First-principles data

Compound & Space group & Functional & Remark & Calculated lowest direct band-to-band transition energy minus band gap in DD-RSH-CAM [eV] \\
\hline
LuCuSe₂ & P3m1 & DD-RSH-CAM with spin-orbit coupling & - & 0.49 \\
NaSn₂I₃Br₂ & Cmcm & DD-RSH-CAM with spin-orbit coupling & - & 0.00 \\
Sc2IF5 & P4/mbm & DD-RSH-CAM with spin-orbit coupling & - & 0.00 \\
NdAgS2 & R-3m & DD-RSH-CAM & 4f levels left out & 0.31 \\
Ba₂GaSbO₆ & Fm3̄m & DD-RSH-CAM with spin-orbit coupling & - & 0.00 \\
Sr₂Ag₂SeSF₂ & Pmma & DD-RSH-CAM with spin-orbit coupling & - & 0.00 \\
LiBTeO₅ & Cc & DD-RSH-CAM with spin-orbit coupling & - & 0.00 \\
HfZrO4 & P212121 & DD-RSH-CAM with spin-orbit coupling & - & 0.15 \\